Simulation summary

- hexagonal KInO₂ (P6₃/mmc, hexagonal), under biaxial strain of +1% in the (112̄0) plane: LDA volume 14 Å^3/atom
- orthorhombic In₄P₃Sb (Pmm2, orthorhombic): PET-MAD-S 1.6 (machine-learned potential) shear modulus (VRH average) 27.16 GPa, modulus of elasticity (Hill average) 70.51 GPa, Poisson's ratio (Voigt–Reuss–Hill average) 0.298, empirically estimated Vickers hardness 4.102 GPa, polycrystalline longitudinal sound velocity 4.327 km/s, polycrystalline shear wave velocity 2.322 km/s
- tetragonal LiCuAl₂Se₄ (I4̄, tetragonal): LDA lowest Γ-point phonon frequency excluding acoustic modes (imaginary reported as negative) 67.26 cm-1, ε∞ (isotropic average) 6.639, directionally averaged long-wavelength refractive index 2.577, optical anisotropy Δn (ne − no) -0.013
- AlInNb2O8 (Cm): GGA-PBEsol formation energy per atom -2.6 eV/atom
- Ba2SrCaO4 (P2/m): TASK me* 0.55 mₑ
- orthorhombic Cu₂SnS₃ (Imm2, orthorhombic), under biaxial strain of +2% in the (001) plane: HISS E_strain 4.151 meV/atom, mean in-plane stress σ∥ (positive = tensile) 1.638 GPa
- A15 V₃Ga (Pm3̄n, cubic), under biaxial strain of +3% in the (001) plane: HSE06 (remark: without LO-TO splitting) ω_max(Γ) 277 cm-1
- tetragonal CsAgMgTe₂ (I4̄m2, tetragonal), -1.5% [100] uniaxial strain: r2SCAN+rVV10 volume 33 Å^3/atom
- cubic TiGe (P2₁3, cubic): HSE12 calculated bandgap energy 0.0 eV
- cubic AgCoZnGa (F4̄3m, cubic): GGA-PBEsol density of electronic states g(E) within roughly 0.2 eV on either side of the Fermi level 0.618 states/eV per atom, ⟨vF⟩ 4.941 10⁵ m/s, spin polarisation in the vicinity of the Fermi level -23.23 %, shear modulus (VRH average) 24.41 GPa, modulus of elasticity (Hill average) 69.31 GPa, C11 148.2 GPa
- rhombohedral NaLuS₂ (R3̄m, rhombohedral), under biaxial strain of -3% in the (0001) plane: AM05 calculated bandgap energy 1.8 eV
- triclinic K₂In₂SiGe₃O₁₂ (P1, triclinic): HLE16 calculated minimum direct band gap 3.626 eV